alpha-Ga2O3 (space group R-3c), K on Ga's site | DD-RSH-CAM | 300 K emission peak width (FWHM) for capture of a CBM electron by the -1 charge state 0.82 eV
ordered Mg0.5Zn0.5Se (space group P-4m2, No. 115), interstitial ruthenium, ordered phase of the alloy | DD-RSH-CAM (remark: a lower state may be missing; this method missed its lab check on levels) | 300 K emission peak width (FWHM) for capture of a CBM electron by the +2 charge state 0.44 eV